Q: What does PBEsol+SOC give for cubic FrCsAgGaCl₆ (F4̄3m)?
A: The K_0 is 34 GPa.

Task: estimate the PET-OMAD-S (machine-learned potential) result for trigonal TaW₃C₂N₂ (P3m1).
Answer: K_0 359 GPa

Q: What does PET-OMat-S (machine-learned potential) give for tetragonal MgHg₂ZnTe₄ (I4̄2m)?
A: The K_0 is 36 GPa.

Task: estimate the GGA-PBEsol result for cubic Cu₅Ag (F4̄3m).
Answer: K_0 146 GPa

Q: What does GGA-PBEsol give for orthorhombic CaSn₂ (Cmcm)?
A: The K_0 is 45 GPa.

Q: What does PET-OMAD-S (machine-learned potential) give for cubic antiperovskite Ba₃SnN?
A: The K_0 is 33 GPa.

Q: What does GGA-PBEsol give for tetragonal TaPt (P4/nmm)?
A: The K_0 is 254 GPa.

Task: estimate the PET-MAD-S 1.6 (machine-learned potential) result for ScZr4Al (Cmmm).
Answer: K_0 74 GPa

Task: estimate the PET-MAD-S 1.6 (machine-learned potential) result for orthorhombic Nb₅Pb₃ (Cmmm).
Answer: K_0 131 GPa

Task: estimate the GGA-PBEsol result for tetragonal SrMgScPt₂ (I4̄m2).
Answer: K_0 83 GPa

Q: What does HSE give for orthorhombic Hf₄CN₃ (Pmmm)?
A: The K_0 is 275 GPa.

Task: estimate the GGA-PBEsol result for CaLaAg2As2 (P-3m1).
Answer: K_0 68 GPa

Q: What does HSE give for tetragonal CuAuIn₄ (P4/mmm)?
A: The K_0 is 65 GPa.

Task: estimate the GGA-PBEsol result for trigonal BaSrPd₂Zn₂ (P3̄m1).
Answer: K_0 53 GPa

Task: estimate the HSE result for tetragonal Ti₂AlSi (P4/mmm).
Answer: K_0 140 GPa

Q: What does r2SCAN+D3(BJ) give for monoclinic Bi₃SbS₄Te₂ (Cm)?
A: The K_0 is 34 GPa.